FeRhCu4 (space group Amm2, no. 38) / DFT-r2SCAN / magnetic moment: 0.59 μ_B/atom
ordered CdSnAs0.5PSb0.5 (space group C2, no. 5) / PET-OMat-S (machine-learned potential) / lowest Γ-point phonon frequency excluding acoustic modes (imaginary reported as negative): 45.66 cm⁻¹